Computed values

Within r2SCAN meta-GGA, MgCdZnO3 in P-3m1 (-1% uniaxial strain along [0001]) is found to have a mean transverse strain ε_trans of 0.284 %.

ZnIn2SnO6 in R3 (+2.4% uniaxial strain along [0001]) was studied in r2SCAN meta-GGA, where its mean transverse strain ε_trans equals -0.546 %.

Mg2ZnO3 in I4/mmm (-1.6% uniaxial strain along [001]) was studied in r2SCAN meta-GGA, where its mean transverse strain ε_trans equals 0.480 %.

Within r2SCAN meta-GGA, argutite (germanium(IV) oxide) (-0.8% uniaxial strain along [001]) is found to have a mean transverse strain ε_trans of 0.269 %.

Within HSE06 hybrid DFT, AcScTeO6 in P312 (+2% uniaxial strain along [0001]) is found to have a mean transverse strain ε_trans of -0.477 %.

ordered Cd0.5Zn0.5S in P-4m2 (+1.6% uniaxial strain along [001]) was studied in r2SCAN meta-GGA, where its mean transverse strain ε_trans equals -0.675 %.

Within r2SCAN meta-GGA, hexagonal iron monogermanide in P6/mmm (-3.6% uniaxial strain along [1-100]) is found to have a mean transverse strain ε_trans of 0.883 %.

Al4NSb3 in I-42m (+1.5% uniaxial strain along [110]) was studied in r2SCAN meta-GGA, where its mean transverse strain ε_trans equals -0.410 %.

Within r2SCAN meta-GGA, mercuric molybdate in C2/c (+1.6% uniaxial strain along [100]) is found to have a mean transverse strain ε_trans of -0.965 %.

Sc3GaAlN5 in R3m (-3% uniaxial strain along [0001]) was studied in r2SCAN meta-GGA, where its mean transverse strain ε_trans equals 0.817 %.

alpha-GeTe in R3m (-0.5% uniaxial strain along [1-100]) was studied in HSE06 hybrid DFT, where its mean transverse strain ε_trans equals 0.172 %.

hexagonal zirconium(II) oxide (+0.8% uniaxial strain along [1-100]) was studied in r2SCAN meta-GGA, where its mean transverse strain ε_trans equals -0.194 %.

chalcopyrite copper gallium ditelluride in I-42d (+1.5% uniaxial strain along [001]) was studied in HSE06 hybrid DFT, where its mean transverse strain ε_trans equals -0.518 %.

Within r2SCAN meta-GGA, β-Sn in I41/amd (+3% uniaxial strain along [110]) is found to have a mean transverse strain ε_trans of -0.892 %.

8H-carborundum (+1.5% uniaxial strain along [0001]) was studied in r2SCAN meta-GGA, where its mean transverse strain ε_trans equals -0.110 %.

Cs2RbTlCl4 in I4/mmm (-1% uniaxial strain along [001]) was studied in HSE06 hybrid DFT, where its mean transverse strain ε_trans equals 0.153 %.

MgCu2GeSe4 in I-42m (+3% uniaxial strain along [001]) was studied in r2SCAN meta-GGA, where its mean transverse strain ε_trans equals -1.082 %.

Ba2IrZnN in P4/mmm (-1% uniaxial strain along [110]) was studied in r2SCAN meta-GGA, where its mean transverse strain ε_trans equals 0.355 %.

Within r2SCAN meta-GGA, MgGeP2 in I-42d (+1.6% uniaxial strain along [001]) is found to have a mean transverse strain ε_trans of -0.564 %.

Within r2SCAN meta-GGA, In2Al2As3Sb in R3m (+3% uniaxial strain along [1-100]) is found to have a mean transverse strain ε_trans of -0.716 %.

chalcopyrite silver aluminium diselenide (-1% uniaxial strain along [001]) was studied in r2SCAN meta-GGA, where its mean transverse strain ε_trans equals 0.393 %.

Within r2SCAN meta-GGA, vanadium aluminium carbide MAX phase (+1.5% uniaxial strain along [1-100]) is found to have a mean transverse strain ε_trans of -0.310 %.

BeZnSe2 in P-4m2 (-1% uniaxial strain along [001]) was studied in r2SCAN meta-GGA, where its mean transverse strain ε_trans equals 0.326 %.

delafossite copper aluminum dioxide in R-3m (-0.8% uniaxial strain along [11-20]) was studied in r2SCAN meta-GGA, where its mean transverse strain ε_trans equals 0.136 %.

alpha-cristobalite SiO2 in P41212 (+1% uniaxial strain along [001]) was studied in HSE06 hybrid DFT, where its mean transverse strain ε_trans equals 0.110 %.

Within r2SCAN meta-GGA, wurtzite boron monophosphide in P63mc (-1.6% uniaxial strain along [0001]) is found to have a mean transverse strain ε_trans of 0.069 %.

Ga2Al5As2Sb5 in R3m (-1.2% uniaxial strain along [0001]) was studied in HSE06 hybrid DFT, where its mean transverse strain ε_trans equals 0.246 %.

Within r2SCAN meta-GGA, TiSi3C4 in P3m1 (+1.6% uniaxial strain along [0001]) is found to have a mean transverse strain ε_trans of -0.216 %.

K2NiF4-type dibarium stannate (-1% uniaxial strain along [110]) was studied in r2SCAN meta-GGA, where its mean transverse strain ε_trans equals 0.250 %.

Within r2SCAN meta-GGA, Ge6SiC in R3m (-1% uniaxial strain along [0001]) is found to have a mean transverse strain ε_trans of 0.168 %.

SnGe in P-6m2 (+0.75% uniaxial strain along [0001]) was studied in r2SCAN meta-GGA, where its mean transverse strain ε_trans equals -0.113 %.

Within DFT (PBEsol), ordered In0.5Al0.5N in P3m1 (+0.5% uniaxial strain along [0001]) is found to have a mean transverse strain ε_trans of -0.128 %.